First-principles data

a single Ti adatom on bare C54-TiSi2(001)
functional: r2SCAN+rVV10
remark: the adatom is metastable, as it's lower once it enters or rearranges the surface; the thin slab distorts; the surface is metastable, as it has a lower form
distance to the nearest Si atom (at its lowest site): 2.55 Å
height above the clean surface's outermost atom (at its lowest site): 0.84 Å
Bader charge (at its lowest site): 0.95 e
magnitude of its Hirshfeld spin moment (at its lowest site): 0.60 μB